crystal & space group & system & method & remark & result \\
\hline
Y4Ru3Au & P4/mmm & neutral Y vacancy, site 2g at 0 0 0.36, Y-rich & r²SCAN & ends as Ru on Y's site beside a vacancy of Ru & formation energy before relaxation 3.91 eV \\
Co2Y3Ge3 & Cmcm & neutral Ge vacancy (V_Ge), 8f site at (0, 0.12, 0.04), Ge-rich conditions & r²SCAN & - & formation energy before relaxation 3.30 eV; change in total magnetic moment 1.2 μB \\
VSbS4 & C2/m & neutral S vacancy (Vac_S), 4i, frac. coords. 0.38 0 0.73, μ_S at the S-rich limit & r²SCAN+rVV10 & - & formation energy before relaxation 2.61 eV; change in total magnetic moment 0.0 μB \\
CuSrSeF & P4/nmm & neutral Sr vacancy (V_Sr), strontium-rich environment & r²SCAN & - & formation energy before relaxation 6.19 eV; change in total magnetic moment 0.0 μB \\
beta-copper(II) pyrovanadate & - & neutral vanadium vacancy (Vac_V), vanadium-rich environment & r²SCAN & - & formation energy before relaxation 15.49 eV; change in total magnetic moment 1 μB \\
ordered Hg0.5Cd0.5S & Pna21 & neutral S vacancy (V_S), under S-rich growth conditions, 4a site at x = 0.08, y = 0.62, z = 0.63 & r²SCAN+rVV10 & - & formation energy before relaxation 2.86 eV; change in total magnetic moment 0.0 μB \\
perovskite IrSrO3 & - & neutral O vacancy (V_O), 8d (0.21, 0.54, 0.71), O-rich chemical potentials & r²SCAN & - & formation energy before relaxation 3.76 eV; change in total magnetic moment 0.0 μB \\
V2BiYO8 & I-4m2 & neutral O vacancy (Vac_O), 8i, frac. coords. 0.18 0 0.67, μ_O at the O-rich limit & r²SCAN & - & formation energy before relaxation 5.49 eV; change in total magnetic moment 0.0 μB \\
PtSe & P42/mmc & neutral Pt vacancy (V_Pt), platinum-rich environment & r²SCAN & - & formation energy before relaxation 1.82 eV; change in total magnetic moment 0.0 μB \\
In4Pd2Y5 & Pbam & neutral Y vacancy (V_Y), under Y-rich growth conditions, 2a site at x = 0, y = 0, z = 0 & r²SCAN & - & formation energy before relaxation 2.06 eV; change in total magnetic moment 0.0 μB \\
zinc-blende aluminium phosphide & F-43m & neutral P vacancy (V_P), phosphorus-rich environment & r²SCAN & - & formation energy before relaxation 5.08 eV; change in total magnetic moment 1 μB \\
Y2RuAu & P4/mmm & neutral Y vacancy, Y-rich & r²SCAN & - & formation energy before relaxation 3.67 eV; change in total magnetic moment 0.0 μB \\